First-principles data

- Sc2Hf5Zr4 [C2/m]: r²SCAN reflectance at 450 nm 47 %, reflectance at 550 nm 53 %, reflectance at 633 nm 59 %, reflectance at 650 nm 60 %
- LaYMg2Au4 [R-3m]: r²SCAN reflectance at 450 nm 41 %, reflectance at 550 nm 60 %, reflectance at 633 nm 66 %, reflectance at 650 nm 67 %